Computed values

Within hybrid DFT (HSE06), a •N≡Ga2Al dangling bond with an added F, near the interface of SiO₂ on polar-face Al₀.₂₅Ga₀.₇₅N (SiO₂/Al₀.₂₅Ga₀.₇₅N interface 2, nitrogen-polar (0001̄) orientation of the Al₀.₂₅Ga₀.₇₅N, 1.1 Å into the Al₀.₂₅Ga₀.₇₅N) (remark: one site in one model; a lower structure may be missing; the passivant doesn't stay bonded at the defect; the defect moves or rebonds away from this site; this method missed its lab check) is found to have an E_t − E_v (0/-1), Al₀.₂₅Ga₀.₇₅N of 2.15 eV and an E_t − E_v (-1/-2), Al₀.₂₅Ga₀.₇₅N of 2.37 eV.